compound & system & method & remark & result \\
\hline
hydrogenated a-C containing 36 atom % H (C$_{96}$H$_{54}$ supercell) & one Ar atom & PBE0-D3(BJ) on r2SCAN+rVV10 geometries & not checked against measurements; the glass is a bond-switching model & binding energy at the deepest site in the host (free gas as zero, negative if bound, median across 5 cells) -0.21 eV \\
gas-phase electron-impact dissociative ionization e + GeCl$_{2}$Br$_{2}$ → GeCl$_{2}$Br⁺ + Br + 2e & - & r2SCAN-D4//ωB97X-D3(BJ) & not checked against measurements & thermochemical threshold at 0 K 11.53 eV \\
the reaction N2* → 2 N* on Al/Rh-terminated RhAl(110) & - & harmonic transition-state theory on optB88-vdW//rev-vdW-DF2 & the same calculation in rev-vdW-DF2 missed its lab check on barriers; a much lower path may exist & log₁₀ of the forward rate constant k$_{f}$ (s⁻¹) at 200 °C -20.3; log₁₀ of the forward rate constant k$_{f}$ (s⁻¹) at 300 °C -14.8; log₁₀ of the forward rate constant k$_{f}$ (s⁻¹) at 400 °C -10.8; log10 of the site-normalized backward rate constant in s⁻¹ at unit coverages, 300 °C -9.7; log10 of the fraction of gas-phase collisions with the surface that lead to reaction at 300 °C -25.8 \\
hcp Ru(10-10) with 7.6 F atoms per nm², deposited at random and annealed & mean of 2 samples, cut with its top layer 0.78 Å above the next, 92 Å² surface cell & LAK + Boltzmann transport & the same calculation in r2SCAN missed its lab check & surface diffuseness 1 − p (0 = fully specular) 0.810; Δρ·d per surface, thick-film limit, averaged over current directions 5.47 μΩ cm nm; dρ/d(1/t) per surface in the thick-film limit, J ∥ [1$\bar{2}$10] 7.28 μΩ cm nm; dρ/d(1/t) per surface in the thick-film limit, J ∥ [0001] 3.67 μΩ cm nm \\